Calculated properties

Compound & Symmetry & System & Functional & Remark & Result \\
\hline
AlV₂C MAX phase & - & substitutional Y impurity at the vanadium site, 1/16 substitution & r²SCAN & - & density of states within about 0.4 eV of the Fermi energy 0.529 states/eV per atom \\
tetragonal CuNi₄Y₂P₃ & #115 & neutral P vacancy (4-fold site), simulation box of 40 atoms & GGA-PBEsol & - & density of states within about 0.4 eV of the Fermi energy 0.592 states/eV per atom \\
tetragonal NbVO₄ & #88 & (001) surface plane, 5.1 Å thick film & WC & - & maximum atom-resolved spin moment 1.761 μ_B \\
Ba2MgSn6 & P-3m1 & (10-10) surface, 12.0 Å film & GGA-PBEsol & doubtful & density of states within about 0.2 eV of the Fermi energy 0.404 states/eV per atom \\
monoclinic HfSe₃ & #11 & two-dimensional (2D) nanosheet, thickness 1 layer & HSE06+D3 & - & cleavage energy 0.26 J/m² \\
monoclinic TiHf₅N₆ & #10 & neutral Hf vacancy (site 3 of 3), simulation box of 24 atoms & rev-vdW-DF2 & - & density of states within about 0.4 eV of the Fermi energy 0.298 states/eV per atom \\
RhRuTaGe & - & (100) slab, ≈8 Å thick, Rh → Co substitution at the outermost Rh sites & r²SCAN & - & work function 4.56 eV \\
Mo3Al2C & P4132 & - & MS1 & - & density of states within about 0.4 eV of the Fermi energy 0.632 states/eV per atom \\
tetragonal RhNb & #123 & substitutional Mo impurity at the Rh site, 1/16 substitution & GGA-PBEsol & - & cell parameter a 2.859 Å; c-axis length 3.780 Å; mean dopant-site bond length (CN = 12) 2.848 Å; ΔV_atom/V_atom 0.795 % \\
Pb2HgS3 & C2/m & - & SCAN+rVV10 & doubtful & hole effective mass mh* harmonically averaged over directions 0.424 m0 \\
hexagonal SnTi₂ & #194 & substitutional Sb impurity at the Sn site, with 12.5% antimony & r²SCAN & - & density of states within about 0.4 eV of the Fermi energy 0.857 states/eV per atom \\
rhombohedral Al₈PAs₃Sb₄ & #160 & substitutional Sn impurity at the Sb site (site 1 of 4), with 8.33% tin & GGA-PBEsol & doubtful & total spin moment ms of the cell 0.137 μ_B; maximum atom-resolved spin moment 0.021 μ_B \\
triclinic In₂SiO₅ & #2 & substitutional Mg impurity at the In site (site 4 of 4), 1/8 substitution & HLE16 & - & total spin moment ms of the cell 1.003 μ_B; maximum atom-resolved spin moment 0.173 μ_B \\
tetragonal NbHfO₄ & #113 & - & r²SCAN & - & density of states within about 0.4 eV of the Fermi energy 0.568 states/eV per atom \\
In2GaTe2Se & I4mm & neutral Te vacancy (next to 1 Ga and 5 In), 30-atom cell, from the pure elements & GGA-PBEsol & - & formation energy E_f 1.03 eV \\
tetragonal CuAuNi₂ & #119 & - & BEEF-vdW & - & net spin moment 0.15 μ_B/atom \\